DFT results

DFT (PBEsol) gives Li2TlAsI6 [R-3] (+1% [0001] uniaxial strain) a calculated band gap E_g of 1.9 eV.
MS-B86bl predicts that CaAg4P2 [Cmmm] (biaxially strained by +1.6% in the (001) plane, cell otherwise fixed) has an average DOS within approximately ±0.2 eV of the Fermi level of 0.261 states/eV per atom.
SevenNet-0 (machine-learned potential) predicts that Ag2In2TeSe3 [C2] has a V/N of 31 A^3/atom.
DFT (PBEsol) predicts that Ag2PbSiTe4 [I-42m] (remark: doubtful: the gap is so narrow that the bands may be inverted) has a directionally averaged hole effective mass (harmonic mean) of 0.324 m_e.
DFT (PBEsol) predicts that chalcopyrite AgAlS2 (under an applied pressure of 1 GPa) has an ε(0) of 8.
vdW-DF-cx predicts that Mg4ZnCd3In4 [P-43m] has an average DOS within approximately ±0.4 eV of the Fermi level of 0.362 states/eV per atom.
SG4 predicts that YCoIn2 [Cmcm] has a V/N of 20 A^3/atom.
DFT (PBEsol) gives NaBi2TaO6 [R3] (biaxially strained by +3% in the (10-10) plane, cell otherwise fixed) (remark: without LO-TO splitting) a maximum zone-center phonon frequency (no LO-TO splitting) of 696 1/cm.
r2SCAN meta-GGA gives Al3NPAs [P3m1] (biaxially strained by +1% in the (11-20) plane, cell otherwise fixed) an average nearest-neighbor distance of 2.156 Å, a minimum distance from P to its nearest neighbors of 2.307 Å and a longest P–X distance (X = first-shell neighbor) of 2.365 Å.
rVV10 gives MgZnI3Br [P1] a V/N of 37 A^3/atom.
PET-OMat-S (machine-learned potential) predicts that Cd4ZnSe2Te3 [Imm2] (remark: without LO-TO splitting) has a maximum zone-center phonon frequency (no LO-TO splitting) of 179 1/cm.
SOGGA predicts that Ga5P2As2Sb [I-4m2] has a formation energy from the elements of -0.2 eV atom⁻¹.
PET-OMAD-S (machine-learned potential) predicts that Ga5In3N8 [P3m1] has a frequency of the lowest Γ-point optical mode (negative values denote imaginary frequencies) of 40.83 1/cm.
MACE-MPA-0 (machine-learned potential) gives Ba2AgCu [R3m] (-1% biaxial strain parallel to (11-20)) an E_strain of 0.648 meV atom⁻¹ and an average in-plane normal stress (+ tensile, − compressive) of -0.266 GPa.
AM05 predicts that BaIn4Bi2 [C2/m] has an average DOS within approximately ±0.2 eV of the Fermi level of 0.492 states/eV per atom.
sX-LDA gives GeSbSe3 [R-3] (+1% [1-100] uniaxial strain, lateral dimensions fixed) a calculated band gap E_g of 0.4 eV.